DFT results

La$_{5}$Ga$_{2}$Sb in I4/mcm / r2SCAN / shortest Ga–Ga bond length: 3.04 angstrom / minimum La–Ga interatomic distance: 3.19 angstrom / minimum La–Sb interatomic distance: 3.45 angstrom
Ba$_{4}$Pt$_{3}$Ag in Pmm2 / r2SCAN / minimum Pt–Ag interatomic distance: 2.86 angstrom / shortest Pt–Pt bond length: 3.03 angstrom / minimum Ba–Pt interatomic distance: 3.18 angstrom
Sc$_{3}$Mg in P4/mmm / r2SCAN / minimum Sc–Mg interatomic distance: 3.20 angstrom / shortest Sc–Sc bond length: 3.25 angstrom
NbRuSi in Pnma / r2SCAN / minimum Ru–Si interatomic distance: 2.39 angstrom / minimum Nb–Si interatomic distance: 2.72 angstrom
Rb2ScNp3O12 in R-3m / r2SCAN / minimum Np–O interatomic distance: 1.91 angstrom / minimum Sc–O interatomic distance: 2.09 angstrom / minimum Rb–O interatomic distance: 3.34 angstrom
KCa2Br5 in Immm / r²SCAN+rVV10 / minimum Ca–Br interatomic distance: 2.83 angstrom / minimum K–Br interatomic distance: 3.64 angstrom
TlPu(CO$_{3}$)$_{2}$ in C2/c / r2SCAN / minimum C–O interatomic distance: 1.27 angstrom / minimum Pu–O interatomic distance: 2.37 angstrom / minimum Tl–O interatomic distance: 2.90 angstrom
La$_{2}$BiCuSe$_{5}$ in Cmc2$_{1}$ / r²SCAN+rVV10 / minimum Cu–Se interatomic distance: 2.40 angstrom / minimum Bi–Se interatomic distance: 2.79 angstrom / minimum La–Se interatomic distance: 3.01 angstrom
TiTa2Si in Cmcm / r2SCAN / minimum Ta–Si interatomic distance: 2.57 angstrom / minimum Ti–Si interatomic distance: 2.66 angstrom
Cs$_{3}$LiU$_{2}$Te$_{6}$ in C2/m / r²SCAN+rVV10 / minimum U–Te interatomic distance: 3.07 angstrom / minimum Li–Te interatomic distance: 3.14 angstrom / minimum Cs–Te interatomic distance: 3.76 angstrom
Ag$_{5}$Au$_{2}$Zn in Pbam / r2SCAN / minimum Au–Zn interatomic distance: 2.77 angstrom / shortest Ag–Ag bond length: 2.84 angstrom
RbLiAg$_{2}$Br$_{4}$ in I222 / r²SCAN+rVV10 / minimum Li–Br interatomic distance: 2.51 angstrom / minimum Ag–Br interatomic distance: 2.57 angstrom / minimum Rb–Br interatomic distance: 3.40 angstrom
Pt$_{5}$AuSi in P4/mmm / r2SCAN / minimum Pt–Si interatomic distance: 2.44 angstrom / minimum Pt–Au interatomic distance: 2.77 angstrom
MnPd$_{6}$Au$_{12}$ in R-3 / r2SCAN / minimum Mn–Pd interatomic distance: 2.67 angstrom / shortest Au–Au bond length: 2.78 angstrom / minimum Mn–Au interatomic distance: 2.78 angstrom
LiPbNpBr$_{6}$ in P-31c / r²SCAN+U / minimum Li–Br interatomic distance: 2.78 angstrom / minimum Np–Br interatomic distance: 2.91 angstrom / minimum Pb–Br interatomic distance: 3.05 angstrom
Cs$_{3}$RbCd$_{2}$F$_{9}$ in P-3m1 / r2SCAN / minimum Cd–F interatomic distance: 2.14 angstrom / minimum Rb–F interatomic distance: 2.61 angstrom / minimum Cs–F interatomic distance: 3.18 angstrom
LiCuZrSeS$_{2}$ in Cmcm / r2SCAN / minimum Cu–S interatomic distance: 2.25 angstrom / minimum Cu–Se interatomic distance: 2.42 angstrom / minimum Zr–S interatomic distance: 2.57 angstrom / minimum Li–S interatomic distance: 2.82 angstrom
Ta$_{3}$Nb$_{8}$Pt$_{2}$ in P-1 / r2SCAN / minimum Ta–Nb interatomic distance: 2.77 angstrom / shortest Nb–Nb bond length: 2.78 angstrom / minimum Nb–Pt interatomic distance: 2.79 angstrom
SnSb$_{2}$O$_{6}$ in P-31m / r2SCAN / minimum Sb–O interatomic distance: 2.00 angstrom / minimum Sn–O interatomic distance: 2.52 angstrom
monoclinic TlNaGe2Cl6 in C2/c, No. 15 / r²SCAN+rVV10 / minimum Ge–Cl interatomic distance: 2.33 angstrom / minimum Na–Cl interatomic distance: 2.81 angstrom / minimum Tl–Cl interatomic distance: 3.19 angstrom
LiHgZn$_{2}$F$_{8}$ in Cmmm / r2SCAN / minimum Zn–F interatomic distance: 1.99 angstrom / minimum Li–F interatomic distance: 2.00 angstrom / minimum Hg–F interatomic distance: 2.11 angstrom
BaNiS2 in Cmcm / r2SCAN / minimum Ni–S interatomic distance: 2.22 angstrom / minimum Ba–S interatomic distance: 3.17 angstrom
ScInBr4 in C2/m / r²SCAN+rVV10 / minimum Sc–Br interatomic distance: 2.60 angstrom / minimum In–Br interatomic distance: 3.25 angstrom
Cr$_{8}$Ir in I4/mmm / r2SCAN / shortest Cr–Cr bond length: 2.50 angstrom / minimum Cr–Ir interatomic distance: 2.61 angstrom